Crystal  Symmetry  Case  Theory  Remark  Result
tin cadmium selenide (SnCdSe₂)  -  sheet  HSE06@PBE  doubtful  ionization energy 5.87 eV
nickel silicide (Ni₅Si₃)  Cmmm  -  GGA-PBE  -  lowest optical phonon at the zone centre (negative if imaginary) -75.94 cm⁻¹
barium nickel fluoride  Cmc2₁  +1.5% uniaxial strain along [100]  GGA-PBEsol  -  magnetic moment 0.33 μB per atom
PdCuSn₂ intermetallic  P3m1  on the lattice of AuCuSn2  GGA-PBEsol  -  mean distance to the nearest neighbour 2.671 Å; mean distance from the Pd site to its 8 nearest neighbours 2.754 Å